First-principles data

gas-phase oxidative addition Ru(acac)2(CO) + CH3CH2I → Ru(C2H5)(acac)2I(CO), acac: acetylacetonate by PBE0-D3(BJ)//ωB97X-D3(BJ) (remark: the same calculation in ωB97M-V missed its lab check on transition metals' reaction enthalpies; the path may end in a higher isomer of the product) → enthalpy change of the reaction at 298 K 28.8 kJ/mol
the gas-phase oxidative addition Ru(CO)4 + HBr → RuHBr(CO)4 by PBE0-D3(BJ)//ωB97X-D3(BJ) (remark: the same calculation in ωB97M-V missed its lab check on transition metals' reaction enthalpies) → enthalpy change of the reaction at 298 K -150.6 kJ/mol
the gas-phase ligand exchange Al(CH3CH(CH3)O)(CH3)2 + GeH4 → AlH(CH3)2 + GeH3OCH(CH3)2 by CCSD(T)//ωB97X-D3(BJ) (remark: not checked against measurements) → enthalpy change of the reaction at 298 K 121.5 kJ/mol
gas-phase protolysis NbH3Cp2 + HCl → NbH3CpCl + CpH by PBE0-D3(BJ)//ωB97X-D3(BJ) (remark: the same calculation in ωB97M-V missed its lab check on transition metals' reaction enthalpies) → enthalpy change of the reaction at 298 K 84.2 kJ/mol
gas-phase oxidative addition Ru(tmm)(CO)2 + Cl2 → Ru(tmm)Cl2(CO)2, tmm: trimethylenemethane by r2SCAN-D4//ωB97X-D3(BJ) (remark: the same calculation in ωB97M-V missed its lab check on transition metals' reaction enthalpies; a species has a lower, rearranged form) → enthalpy change of the reaction at 298 K -189.3 kJ/mol
exchange reaction MoF6(g) + Ga(CH3)3(g) → Mo(CH3)F5(g) + Ga(CH3)2F(g) by PBE0-D3(BJ)//ωB97X-D3(BJ) (remark: not checked against measurements) → enthalpy change of the reaction at 298 K -4.6 kJ/mol
the gas-phase ligand exchange RhF6 + In(CH3)3 → Rh(CH3)F5 + In(CH3)2F by ωB97M-V//ωB97X-D3(BJ) (remark: not checked against measurements; a species has a lower, rearranged form; a species is a high-lying quartet, not what would really form) → enthalpy change of the reaction at 298 K -209.0 kJ/mol, reaction Gibbs energy ΔrG at 100 °C and 1 bar -219.8 kJ/mol, reaction Gibbs energy ΔrG at 200 °C and 1 bar -222.9 kJ/mol, reaction Gibbs energy ΔrG at 300 °C and 1 bar -226.1 kJ/mol, reaction Gibbs energy ΔrG at 400 °C and 1 bar -229.3 kJ/mol
the gas-phase protolysis ReF6 + CH3OH → Re(CH3O)F5 + HF by PBE0-D3(BJ)//ωB97X-D3(BJ) (remark: the same calculation in ωB97M-V missed its lab check on transition metals' reaction enthalpies; strong spin-orbit coupling is left out) → enthalpy change of the reaction at 298 K -48.5 kJ/mol
the gas-phase protolysis WH3Cl2 + H2 → WH4Cl + HCl by CCSD(T)//ωB97X-D3(BJ) (remark: the same calculation in ωB97M-V missed its lab check on transition metals' reaction enthalpies; strong spin-orbit coupling is left out) → enthalpy change of the reaction at 298 K 142.0 kJ/mol
reaction SiF2(CH3)(N(CH3)2) + HF → SiF3N(CH3)2 + CH4 in the gas phase by ωB97M-V//ωB97X-D3(BJ) → enthalpy change of the reaction at 298 K -143.0 kJ/mol, reaction Gibbs energy ΔrG at 100 °C and 1 bar -138.0 kJ/mol, reaction Gibbs energy ΔrG at 200 °C and 1 bar -136.4 kJ/mol, reaction Gibbs energy ΔrG at 300 °C and 1 bar -134.4 kJ/mol, reaction Gibbs energy ΔrG at 400 °C and 1 bar -132.3 kJ/mol
gas-phase ligand exchange Co(tmeda)Cl2 + Zn(C2H5)2 → Co(tmeda)(C2H5)Cl + Zn(C2H5)Cl, tmeda: tetramethylethylenediamine by PW6B95-D3(BJ)//ωB97X-D3(BJ) (remark: not checked against measurements) → enthalpy change of the reaction at 298 K 39.0 kJ/mol
abstraction reaction NH2 + Ir(Me-amd)(CO)2 → NH3 + Ir(CH3NC(CH2)NCH3)(CO)2 (gas phase), Me-amd: N,N'-dimethylacetamidinate by r2SCAN-D4//ωB97X-D3(BJ) (remark: the same calculation in ωB97M-V missed its lab check on transition metals' reaction enthalpies) → enthalpy change of the reaction at 298 K -55.4 kJ/mol